DFT results

Formula, System, Theory, Remark, Shift of the vacuum level by the adsorbate (relative to the adsorbate-free surface) [eV]
(101)-oriented α-cristobalite SiO₂ with a single-silanol surface concentration of 4.9 × 10¹⁴ cm⁻², "adsorbed product of the step O-Mo(NtBu)2(NMe2)* → O-Mo(NtBu)(NMe2)(NH)* + Me2C=CH2 (earlier: Mo(NtBu)2(NMe2)2 binds at O-H and loses NMe2 as HNMe2), θ = 0.61 nm⁻²", r²SCAN on r²SCAN+rVV10 geometries, the product may have lower forms, -0.70
amorphous Al₂O₃ with 7.2 F atoms/nm², "intact adsorbed TiCl4, θ = 0.90 nm⁻²", r²SCAN on r²SCAN+rVV10 geometries, "one small patch, and a learned potential made the glass; the surface is metastable, as it has a lower form; partly dissociated, with a bond stretched by over 18%; a bond of the surface opens", 0.15